{"compound": "monoclinic Ti5TaC4", "space_group": "C2/m", "method": "r2SCAN meta-GGA", "states at Fermi level with spin-orbit coupling [per eV per atom]": 0.40, "cohesive energy with spin-orbit coupling [eV/atom]": 6.94}
{"compound": "Ag₂SnGeS₄", "space_group": "Pmn2₁", "system": "dysprosium atom occupying a tin lattice site", "method": "r2SCAN with HSE06 band edges", "remark": "further charges may be stable; 4f levels left out", "transition level above valence band (+1/-1) [eV]": 1.36, "transition level below conduction band (+1/-1) [eV]": 0.83}
{"compound": "MnGeO4", "space_group": "Cmmm", "system": "(100) surface, ending in O over MnGeO2, from the bulk band edges", "method": "HSE06 hybrid DFT", "ionization energy [eV]": 9.06}
{"compound": "tetragonal Ba3TiS5", "space_group": "I4/mcm", "system": "V_Ba defect, site 8h at 0.16 0.66 0", "method": "r2SCAN+rVV10 with HSE06 band edges", "remark": "further charges may be stable", "zero phonon line (electron capture at charge -1) [eV]": 1.44, "relaxation energy (electron capture at charge -1) [eV]": 0.31, "mean phonon energy (electron capture at charge -1) [meV]": 21, "lower bound on the Huang Rhys factor (electron capture at charge -1)": 14.6, "classical barrier to nonradiative capture (electron capture at charge -1) [eV]": 1.04, "emission peak if radiative (electron capture at charge -1) [eV]": 1.13}
{"compound": "(010) monoclinic SrYBS4 surface", "space_group": "P2_1/m", "system": "S-terminated, with SrYBS2 beneath", "method": "r2SCAN meta-GGA", "tensile surface stress averaged over directions [N/m]": 0.1}
{"compound": "trigonal PdO2", "space_group": "P-3m1", "method": "r2SCAN+rVV10", "formation energy [eV/atom]": -0.47}
{"compound": "rhombohedral BaSiO3", "space_group": "R-3m", "system": "Al_Si defect, site 6c at 0 0 0.38", "method": "r2SCAN with HSE06 band edges", "remark": "further charges may be stable; Its formation energy is below zero at every Fermi level, so either the crystal takes up this defect in bulk, or a competing phase that would limit it isn't listed", "emission width at 300 K (electron capture at charge 0) [eV]": 0.81}
{"compound": "hexagonal Rb3Ti3P7S25", "space_group": "P6_3", "system": "neutral V_Rb defect, Rb-rich", "method": "r2SCAN+rVV10", "formation energy [eV]": 4.58}
{"compound": "orthorhombic Mn3Sn2", "space_group": "Pnma", "system": "Si at infinite dilution", "method": "r2SCAN meta-GGA", "remark": "it replaces Sn", "heat of solution at saturation [eV]": 0.90, "change of volume [Å³ per solute atom]": -12.2, "solute moment [μB]": -0.2}
{"compound": "monoclinic HfZrO4", "space_group": "Pc", "system": "(Ga_Hf + Ga_Hf) complex, an ordered alloy", "method": "r2SCAN meta-GGA", "metastable transition level above valence band (-1/-2) [eV]": 0.60, "metastable transition level above valence band (-2/-3) [eV]": 4.70}
{"compound": "(110) Heusler Co2VSn surface", "system": "Co2VSn-terminated, with Co2VSn beneath", "method": "r2SCAN meta-GGA", "outer atoms move out from slab middle (Co) [Å]": -0.14, "outer atoms move out from slab middle (V) [Å]": -0.16, "outer atoms move out from slab middle (Sn) [Å]": 0.32}
{"compound": "monoclinic Sr3P3N7", "space_group": "P2/c", "system": "neutral V_P defect, site 2f at 0.5 0.13 0.25, P-rich", "method": "r2SCAN meta-GGA", "unrelaxed formation energy [eV]": 12.09, "change of net moment [μB]": 1}
{"compound": "hexagonal La3MgAlS7", "space_group": "P6_3", "system": "V_Mg defect", "method": "r2SCAN with HSE06 band edges", "remark": "further charges may be stable", "transition level above valence band (+2/0) [eV]": 0.53, "transition level below conduction band (+2/0) [eV]": 2.84, "transition level above valence band (0/-2) [eV]": 0.66, "transition level below conduction band (0/-2) [eV]": 2.71}
{"compound": "(112) monoclinic CaH2P2O7 surface", "space_group": "C2/c", "system": "H-terminated, with O, O, O and H beneath, from the bulk band edges", "method": "r2SCAN meta-GGA", "electron affinity [eV]": 1.58}
{"compound": "(110) cubic MoAl12 surface", "space_group": "Im-3", "system": "terminated by 2 Al, with 2 Al and Al beneath and, on the other side, terminated by 2 Al, with 2 Al and 2 Al beneath", "method": "r2SCAN meta-GGA", "mean surface energy [J/m²]": 1.32, "mean tensile surface stress averaged over directions [N/m]": 0.7}
{"compound": "Ba3SiO5", "space_group": "I4/mcm", "system": "interstitial O", "method": "HSE06 hybrid DFT", "remark": "further charges may be stable", "transition level above valence band (0/-2) [eV]": 2.73, "transition level below conduction band (0/-2) [eV]": 2.29}
{"compound": "(100) cubic TmRh3C surface", "space_group": "Pm-3m", "system": "Rh2C-terminated, with TmRh beneath", "method": "r2SCAN meta-GGA", "work function [eV]": 5.28}
{"compound": "bixbyite In2O3", "system": "(W_In + Ge_In) complex", "method": "r2SCAN meta-GGA", "lowest energy found relative to the nearest pair (charge +4, 5.08 Å apart) [eV]": 0.25, "lowest energy found relative to the nearest pair (charge +4, 5.13 Å apart) [eV]": 0.26}
{"compound": "cubic InGa7As8", "space_group": "F-43m", "method": "r2SCAN meta-GGA", "formation energy [eV/atom]": -0.43}
{"compound": "(101) tetragonal Ag2GaBSe4 surface", "space_group": "I-4", "system": "Ag-terminated, with Se and Ag beneath, from the bulk band edges", "method": "HSE06 hybrid DFT", "electron affinity [eV]": 3.63}
{"compound": "β-Si3N4", "space_group": "P6_3/m", "system": "(Ti_Si + P_Si) complex", "method": "HSE06 hybrid DFT", "remark": "some electrons of P_Si–Ti_Si(-3) may be the host's own", "transition level above valence band (-2/-3) [eV]": 5.49, "transition level below conduction band (-2/-3) [eV]": 0.29}
{"compound": "(010) monoclinic Mg2ZnTe3 surface", "space_group": "Cc", "system": "MgZnTe2-terminated, with MgTe beneath, from the bulk band edges", "method": "HSE06 hybrid DFT", "electron affinity [eV]": 3.23}
{"compound": "tetragonal AgCuCdSnSe4", "space_group": "I-4", "system": "Sr_Ag defect", "method": "r2SCAN+rVV10 with HSE06 band edges", "transition level above valence band (+1/0) [eV]": 0.61, "transition level below conduction band (+1/0) [eV]": 0.01}
{"compound": "monoclinic PdGeS3", "space_group": "C2/m", "system": "Cr_Pd defect", "method": "r2SCAN+rVV10 with HSE06 band edges", "remark": "further charges may be stable", "zero phonon line (electron capture at charge +1) [eV]": 1.99, "relaxation energy (electron capture at charge +1) [eV]": 0.46, "mean phonon energy (electron capture at charge +1) [meV]": 25, "lower bound on the Huang Rhys factor (electron capture at charge +1)": 18.8, "classical barrier to nonradiative capture (electron capture at charge +1) [eV]": 1.26, "emission peak if radiative (electron capture at charge +1) [eV]": 1.52}